Simulation summary

SevenNet-l3i5 (machine-learned potential) predicts that a substitutional Ti impurity at the Cu site in stannite-type Cu2HgSnSe4 (1/8 substitution) has a substitution energy E_sub of -0.99 eV.
BEEF-vdW predicts that a substitutional Si impurity at the Ga site in intermetallic Mg4Au3Ga (space group P4/mmm) (1/4 substitution) (remark: doubtful: it includes the strain energy of another functional's geometry) has a substitution energy E_sub of 0.73 eV.
r2SCAN+rVV10 predicts that a substitutional Si impurity at the C site (site 4 of 4) in titanium tantalum niobium carbide Ti4Ta3NbC8 (space group P-1) (1/16 substitution) (remark: doubtful: it includes the strain energy of another functional's geometry) has a substitution energy E_sub of 3.73 eV.
MACE-MPA-0 (machine-learned potential) gives a substitutional Al impurity at the Si site in rhodium nickel silicide Rh4NiSi2 (space group R-3m) (1/8 substitution) a substitution energy E_sub of 0.47 eV.
AM05 predicts that Mn substituting for Ag in NaAg3TiTe4 (space group P-43m) (1 in 12) (remark: doubtful: it includes the strain energy of another functional's geometry) has a substitution energy E_sub of 0.82 eV.
DFT (PBEsol) gives a substitutional Ag impurity at the Hf site in hafnium cobalt silicide HfCoSi (space group Pnma) (1/8 substitution) a substitution energy E_sub of 2.59 eV.
r2SCAN+rVV10 gives a substitutional Ge impurity at the Sn site in α-SnO (1/16 substitution) a substitution energy E_sub of 0.67 eV.
PET-OMat-S (machine-learned potential) gives a substitutional In impurity at the Al site (next to 4 Al and 8 Ta) in intermetallic Ta5Al3 (space group Cmmm) (1/12 substitution) a substitution energy E_sub of 1.00 eV.
PET-OMat-S+D3(BJ) (machine-learned potential) gives a substitutional Te impurity at the As site (site 5 of 5) in Al3 As5 In5 P3 (space group Pm) (1/10 substitution) a substitution energy E_sub of 0.32 eV.
DFT (PBEsol) predicts that a substitutional Cr impurity at the Mo site in Mo1 S4 Se2 W2 (space group P-6m2) (1/4 substitution) (remark: doubtful: it includes the strain energy of another functional's geometry) has a substitution energy E_sub of 0.63 eV.
r2SCAN meta-GGA gives a substitutional I impurity at the Te site (site 2 of 2) in Ge6 S1 Se3 Te2 (space group P3m1) (1/6 substitution) a substitution energy E_sub of 0.90 eV.
DFT (PBEsol) predicts that a substitutional Si impurity at the Ga site (site 1 of 4) in As5 Ga4 In2 Sb1 (space group Pm) (1/8 substitution) (remark: doubtful) has a substitution energy E_sub of 1.07 eV.
rVV10 predicts that a substitutional Au impurity at the Pt site in intermetallic CoPt3 (space group Pm-3m) (1/24 substitution) (remark: doubtful: it includes the strain energy of another functional's geometry) has a substitution energy E_sub of 0.56 eV.
PET-OMat-S (machine-learned potential) gives Co substituting for Fe (14-fold site) in NbV4Fe5 (space group P4/mmm) (1 in 20) a substitution energy E_sub of 0.13 eV.
r2SCAN+D4 gives a substitutional Cu impurity at the Zn site in intermetallic BaCaZn (space group P4/nmm) (1/8 substitution) a substitution energy E_sub of 0.62 eV.
DFT (PBEsol) predicts that Y substituting for Sr (6-fold site) in Sr2MoO5 (space group C2/m) (1 in 8) has a substitution energy E_sub of -0.86 eV.
DFT-LDA gives a substitutional Cl impurity at the C site (site 1 of 2) in C4 N3 O1 Ti8 (space group R-3m) (1/8 substitution) (remark: doubtful: it includes the strain energy of another functional's geometry) a substitution energy E_sub of 2.38 eV.
DFT (PBEsol) predicts that a substitutional Au impurity at the Si site in 3C-SiC (space group F-43m) (1/27 substitution) has a substitution energy E_sub of 5.81 eV.
HSE06 hybrid DFT predicts that a substitutional Mo impurity at the W site in barium tungsten oxide Ba2WO5 (space group Pnma) (1/4 substitution) (remark: doubtful: it includes the strain energy of another functional's geometry) has a substitution energy E_sub of 0.91 eV.
r2SCAN meta-GGA predicts that I substituting for Te in Sb3Te2 (space group R-3m) (1 in 26) has a substitution energy E_sub of -0.70 eV.
MACE-MPA-0 (machine-learned potential) gives a substitutional Pb impurity at the Ge site (site 2 of 2) in yttrium germanide Y2Ge (space group P31m) (1/9 substitution) a substitution energy E_sub of 0.67 eV.
DFT (PBEsol) predicts that a substitutional Hf impurity at the Zr site (15-fold site) in zirconium aluminum sulfide Zr3AlS (space group Cmcm) (1/18 substitution) has a substitution energy E_sub of 0.23 eV.
DFT-LDA predicts that a substitutional Se impurity at the P site (site 1 of 4) in gallium aluminum phosphide Ga5AlP6 (space group Pmm2) (1/12 substitution) (remark: doubtful: it includes the strain energy of another functional's geometry) has a substitution energy E_sub of 0.66 eV.
HSE06 hybrid DFT predicts that O substituting for S (next to 2 Cd, 1 Cu and 1 Ga) in CuCdGaS3 (space group Cm) (1 in 18) has a substitution energy E_sub of -0.73 eV.
r2SCAN meta-GGA gives I substituting for Se (next to 1 Nb and 2 Zr) in a sheet of Zr2NbSe6 (1 in 18) (remark: doubtful: the cells may differ in a second way, such as a distortion that only some of them made, so their differences needn't come from the stated change) a substitution energy E_sub of 0.32 eV.
DFT (PBEsol) gives a substitutional Ge impurity at the Sn site in indium tin telluride In2SnTe (space group I-42d) (1/8 substitution) a substitution energy E_sub of 0.05 eV.
DFT (PBEsol) gives a substitutional Cl impurity at the S site (site 1 of 5) in Cd1 S5 Se1 Zn5 (space group Cm) (1/15 substitution) a substitution energy E_sub of 0.97 eV.
DFT (PBEsol) predicts that a substitutional Ce impurity at the Y site (site 1 of 2) in C-type Y2O3 (1/16 substitution) has a substitution energy E_sub of 1.13 eV.
PET-MAD-S 1.6 (machine-learned potential) gives Sn substituting for Al in purple plague (AuAl2) (space group Fm-3m) (1 in 16) a substitution energy E_sub of 0.81 eV.
DFT (PBEsol) predicts that a substitutional Pt impurity at the Pd site (site 1 of 3) in lanthanum palladium silicide La2Pd3Si3 (space group Pmmn) (1/12 substitution) has a substitution energy E_sub of -0.32 eV.
DFT (PBEsol) gives a substitutional N impurity at the C site (next to 2 Hf, 1 Mo and 3 Zr) in hafnium zirconium molybdenum carbide HfZr2MoC4 (space group P-1) (1/16 substitution) a substitution energy E_sub of -1.97 eV.
r2SCAN meta-GGA gives a substitutional vanadium impurity at the Y site in AlB2-type YB2 (1/8 substitution) a substitution energy E_sub of 0.65 eV.